* Hg6BeTe7 (space group No. 146), Cd_Hg defect (site 1 of 2), 1 out of 12: GGA-PBEsol substitution energy -0.4 eV
* CaLaAg4Si4 (space group P4/mmm): r2SCAN meta-GGA density of states within about 0.4 eV of the Fermi level 0.265 states/eV per atom
* (110) ZnAuFe surface (space group No. 129), film thickness 8.3 Å: GGA-PBEsol work function 4.9 eV
* Zn2Fr2Te3 (space group No. 12): mBEEF (remark: doubtful) hole mass (harmonic mean over directions) 1.044 m_e
* (11-20) Cu7Ag2 surface (space group No. 148), film thickness 4.6 Å: DFT-LDA (remark: doubtful: the k-mesh, or the interpolation on it, may be too coarse) work function 4.9 eV
* Co3Ni (space group P63/mmc), Pt substituting for Ni, 1 in 6: vdW-DF-cx density of states within about 0.4 eV of the Fermi level 0.885 states/eV per atom, spin polarisation near the Fermi level -54.77 %, net spin moment of the cell 32.91 μB, largest spin moment on one atom 1.649 μB
* Ba2CPNBr2 (space group No. 8): GGA-PBEsol (remark: doubtful: the cell and its end members may not have kept one structure) energy of mixing from Ba2CN2Br2 and Ba2CP2Br2 in the C2/m structure 26.43 meV/atom
* Bi4Pt2Ni2Ti3 (space group No. 5): HSE06 hybrid DFT energy of formation -0.5 eV/atom
* Ta2TiZrSi8 (space group No. 5): r2SCAN meta-GGA lattice constant a 3.576 Å, lattice constant b 14.13 Å, lattice constant c 7.192 Å
* Al4As3Sb (space group Amm2), P substituting for Sb, 1 in 4: DFT-LDA (remark: doubtful: it includes the strain energy of another functional's geometry) substitution energy -1.0 eV
* (010) Ru2Si surface (space group No. 62), film thickness 6.0 Å: HSE06 hybrid DFT density of states within about 0.2 eV of the Fermi level 0.588 states/eV per atom
* Cu2Sc2Sr3O5Se2 (space group No. 139), V_Cu^{0} defect, relative to the pure elements, supercell of 28 atoms: vdW-DF (remark: doubtful: it includes the strain energy of another functional's geometry) defect formation energy 0.0 eV